DFT results

r2SCAN ΔSCF on r2SCAN+rVV10 geometries run on (2×1)-reconstructed Ge(100) surface with each dimer atom capped by one H, surface Ge atom (bonded to 3 Ge, and to Si of the adsorbate; level with the adsorbate-free surface's top heavy atom) beside the adsorbed product of the step Ge-H* + SiH3(NiPr2) → Ge-SiH3* + HNiPr2, at a coverage of 0.78/nm² (remark: its lab check passed, but had no case like this; a 3p hole stands in for the 3d one; the product may have lower forms) finished: binding energy E_b of the germanium 3d5/2 level with respect to the vacuum level of the surface without adsorbates (calibrated to one measured line) = 33.65 eV, binding energy offset of the germanium 3d5/2 photoemission peak from the substrate's own peak = -0.01 eV, initial-state contribution to the substrate-referenced germanium 3d5/2 binding-energy shift = -0.11 eV, screening component of the substrate-referenced germanium 3d5/2 binding-energy shift = 0.10 eV
r2SCAN ΔSCF run on amorphous In-Ga-Zn oxide (In:Ga:Zn = 3:1:1), O atom (neighbours Zn at 1.96 Å (which has 4 O), Zn at 2.05 Å (4 O), In at 2.15 Å (6 O), In at 2.21 Å (6 O)), defect-free, quenched sample 5 (remark: not checked against measurements; a learned potential made the glass) finished: core-electron binding energy shift ΔCEBE of O 1s from the O mean in the defect-free film = -0.45 eV